First-principles data

Q: What does DFT (r2SCAN) give for an isolated 2.87 nm thick (100) slab of ScAl (Pm-3m) (17 atomic layers, both faces Al-terminated)?
A: The electronic density of states at the Fermi energy, N(E<sub>F</sub>) is 0.371 states/(eV atom).

Task: estimate the RPBE on rescaled r2SCAN geometries result for an isolated 0.65 nm thick (11-20) slab of MoP (molybdenum monophosphide) (P-6m2) (4 atomic layers, with 5.6 Cl atoms/nm² adsorbed in an ordered layer on the top face) (remark: functionals differ widely on its moments).
Answer: density of states at the Fermi energy per conductor atom 0.879 states/(eV atom)

Task: estimate the PBEsol + non-self-consistent spin-orbit coupling on rescaled r2SCAN geometries result for an isolated 0.84 nm thick (100) slab of PdSi (palladium monosilicide) (Pnma) (12 atomic layers, both faces Si-terminated and cut 0.97 Å above the next Pd layer).
Answer: electronic density of states at the Fermi energy, N(E<sub>F</sub>) 0.287 states/(eV atom)

Q: What does DFT-PBEsol give for randomly placed In atoms on Rh sites in Rh (Fm-3m) (12.0 per 100 lattice sites)?
A: The electronic density of states at the Fermi energy, N(E<sub>F</sub>) is 1.2 states/(eV atom).